First-principles data

Task: estimate the HSE06 + SOC result for a MgS/AlGaAs (Al content 62.5%) heterostructure (substrate: Ge(110)) (remark: this method failed a lab check: barrier for electrons).
Answer: electron barrier from the first layer into the second -0.125 eV

Q: What does HSE06 + SOC give for a Zn₀.₉₃₇₅Mg₀.₀₆₂₅S₀.₅₆₂₅Se₀.₄₃₇₅/MgSSe (Se content 56.25%) heterostructure (substrate: GaAs(001))?
A: The electron barrier from the first layer into the second is 0.374 eV, the hole barrier from the first layer into the second is 0.665 eV, the calculated first layer's gap is 2.685 eV and the calculated second layer's gap is 3.724 eV.

Q: What does HSE06 + SOC give for AlAs/Al0.125Ga0.875As on GaAs(001)?
A: The electron barrier from the first layer into the second is -0.018 eV, the hole barrier from the first layer into the second is -0.515 eV, the calculated first layer's gap is 1.971 eV and the calculated second layer's gap is 1.439 eV.

Q: What does HSE06 + SOC give for In0.25Ga0.75Sb/In0.75Al0.25As0.6875Sb0.3125 on InP0.75Sb0.25(110)?
A: The electron barrier from the first layer into the second is -0.417 eV, the hole barrier from the first layer into the second is 0.505 eV and the calculated second layer's gap is 0.566 eV.